Calculated properties

Q: What does r2SCAN give for a single N atom inserted into amorphous W4N (averaged over cells) (remark: not checked against measurements; the glass itself settled at a saddle, which makes this unsure; exchange with the host's own atoms wasn't searched, and may be easier; a learned potential made the glass)?
A: The zero-point correction to the activation energy of permeation from N2 gas is 0.00 eV.

Q: What does r2SCAN give for a single O atom inserted into amorphous ZrB2 (averaged over cells) (remark: not checked against measurements; a cell of the glass isn't fully settled; the settled glass's own saddles weren't calculated, which makes the barrier unsure; a learned potential made the glass)?
A: The zero-point correction to the activation energy of permeation (from triplet O2 gas) is 0.03 eV.

Q: What does r2SCAN give for a single O atom inserted into amorphous W39Si23N38 (averaged over cells) (remark: not checked against measurements; a cell of the glass isn't fully settled; the settled glass's own saddles weren't calculated, which makes the barrier unsure; a lower path may have been missed; a learned potential made the glass)?
A: The zero-point correction to the activation energy of permeation (from triplet O2 gas) is 0.02 eV.